Calculated properties

TiF, oxygen-for-fluorine substitution (O_F) in a sheet, 1 in 18
functional: HSE06
density of states within about 0.4 eV of the Fermi level: 0.084 states/eV per atom

tetragonal Ti₃Co₂Zn (space group P4/mmm, No. 123)
functional: MS-PBEl
density of states within about 0.4 eV of the Fermi level: 1.064 states/eV per atom

hexagonal Cd₃S₂Se (space group P6₃mc, No. 186)
functional: PBEsol
computed widest gap near the Fermi level: 0.681 eV
computed gap between filled and empty levels: 0.681 eV

triclinic Sc₅SiTe₅ (space group P1̄, No. 2), selenium-for-tellurium substitution (Se_Te) (site 3 of 3), 1 in 15
functional: r²SCAN+SOC
density of states within about 0.4 eV of the Fermi level: 0.303 states/eV per atom

tetragonal ScRh₄ (space group I4/m, No. 87), (1 1 0) surface plane, 4.3 Å film
functional: r²SCAN
mean distance to the nearest neighbour: 2.565 Å
distance between the film's outermost nuclei: 2.535 Å
shortest distance between two atoms: 2.535 Å

tetragonal ZrInSn₂ (space group P4/mmm, No. 123), (1 1 0) surface plane, 8.2 Å film
functional: MACE-MPA-0 (machine-learned potential)
surface energy: 0.64 J/m2

cubic NaPbIrH₆ (space group F4̄3m, No. 216), (1 1 0) surface plane, 7.8 Å film
functional: HISS
ionization energy: 5.54 eV

Ta2NbW5Ge2Si14 (space group P4mm), far pair
functional: CHGNet 0.3.0 (machine-learned potential)
interaction energy of the pair (negative for attraction): 0.007 eV

orthorhombic TaNbSi (space group Fmmm, No. 69), (1 1 0) surface plane, 8.8 Å film
functional: PBEsol
surface energy: 2.65 J/m2

monoclinic Ga₃PAs₂ (space group Cc, No. 9), (0 1 0) surface plane, 17.8 Å film
functional: TASK
electron affinity: 3.55 eV

orthorhombic Cs₂TlSb (space group Imm2, No. 44)
functional: r²SCAN+D3(BJ)-ATM+SOC
remark: doubtful: it includes the strain energy of another functional's geometry
formation energy: -0.50 eV/atom

Ni2AuSn4 (space group R-3m), Pd substituting for Au, 1 in 4
functional: optB88-vdW
remark: doubtful: it includes the strain energy of another functional's geometry
substitution energy: -0.48 eV

rhombohedral Sr₂Ir₃Rh (space group R3̄m, No. 166), neutral iridium vacancy (V_Ir), 24-atom cell, from the pure elements
functional: LDA
remark: doubtful: it includes the strain energy of another functional's geometry
formation energy: 1.42 eV

Tl₂Se₅, (010) thin film, about 12 Å thick
functional: HSE06
computed band gap: 0.75 eV

cubic ordered AlSb₀.₇₅P₀.₂₅ (space group P4̄3m, No. 215), silicon-for-antimony substitution (Si_Sb), 1 in 24
functional: r²SCAN
lattice constant a: 5.983 Å
mean distance from the doped site to its 4 nearest neighbours: 2.450 Å
change in volume per atom: -0.751 %

rhombohedral Ni₃Au₃Te₈ (space group R3̄m, No. 166), indium-for-gold substitution (In_Au) (6-fold site), 1 in 6
functional: SOGGA
density of states within about 0.4 eV of the Fermi level: 0.590 states/eV per atom